Computed values

Formula	Space group	Theory	Remark	Enthalpy of formation [eV atom⁻¹]
rhombohedral InCdAsS	R3m	DFT (PBEsol)	-	-0.39
tetragonal LaSbO4	I4_1/a	DFT (r2SCAN)	-	-2.59
tetragonal BaLi2SiO4	I-42m	DFT (r2SCAN)	-	-2.82
tetragonal AlRbSiO4	I-4	DFT (PBEsol)	-	-2.84
tetragonal GaTiCa	P4/nmm	vdW-DF3-opt2	-	-0.29
tetragonal ZnPt	P4/nmm	PET-MAD-S 1.6 (machine-learned potential)	-	-0.39
tetragonal SnGaAg2Sr	I4mm	hybrid DFT (HSE06)	-	-0.34
orthorhombic BaGe2F6	Immm	OFR2	doubtful: it includes the strain energy of another functional's geometry	-2.46
AgInSnTe3Se	P1	SCAN	doubtful: it includes the strain energy of another functional's geometry	-0.27
triclinic LuRb3Br4Cl2	P-1	r2SCAN+D4	doubtful: it includes the strain energy of another functional's geometry	-2.30
tetragonal TiTaSi2P2	P4mm	DFT (r2SCAN)	-	-0.70
triclinic K6B2Sb2AsP	P1	DFT (PBEsol)	-	-0.24